Calculated properties

ScHfZnGa (space group No. 99)
functional: r²SCAN
CIE L*: 82
CIE a*: 1
CIELAB yellow-blue coordinate b*: 5
CIELAB chroma C*: 5

Ti₅TaFe₄ (space group No. 123)
functional: r²SCAN
CIE L*: 81
CIE a*: 0.00
CIELAB yellow-blue coordinate b*: 0.00
CIELAB chroma C*: 0.00

LaAg4Zn (space group F-43m)
functional: r²SCAN
CIE L*: 84
CIE a*: 1
CIELAB yellow-blue coordinate b*: 6
CIELAB chroma C*: 7

EuPtH6 (space group R-3m)
functional: r²SCAN
CIE L*: 46
CIE a*: -3
CIELAB yellow-blue coordinate b*: -3
CIELAB chroma C*: 4

Sr3La3Au4 (space group Amm2)
functional: r²SCAN
CIE L*: 84
CIE a*: -4
CIELAB yellow-blue coordinate b*: 10
CIELAB chroma C*: 11

AgAl₇ (space group No. 166)
functional: r²SCAN
CIE L*: 95
CIE a*: 0.00
CIELAB yellow-blue coordinate b*: 0.00
CIELAB chroma C*: 0.00

PdSi₂ (space group No. 64)
functional: r²SCAN
CIE L*: 75
CIE a*: 2
CIELAB yellow-blue coordinate b*: -4
CIELAB chroma C*: 4

MnCoZn (space group No. 156)
functional: r²SCAN
CIE L*: 77
CIE a*: 2
CIELAB yellow-blue coordinate b*: 1
CIELAB chroma C*: 2

MgAg₄Zn₂ (space group No. 139)
functional: r²SCAN
CIE L*: 93
CIE a*: 0.00
CIELAB yellow-blue coordinate b*: 0.00
CIELAB chroma C*: 0.00

RhAgZn₄ (space group No. 12)
functional: r²SCAN
CIE L*: 80
CIE a*: 2
CIELAB yellow-blue coordinate b*: 5
CIELAB chroma C*: 5

PdAg5Au4 (space group P4/mmm)
functional: r²SCAN
CIE L*: 89
CIE a*: -3
CIELAB yellow-blue coordinate b*: 23
CIELAB chroma C*: 23

La₂Rh₄In₃ (space group No. 64)
functional: r²SCAN
CIE L*: 78
CIE a*: 0.00
CIELAB yellow-blue coordinate b*: 4
CIELAB chroma C*: 4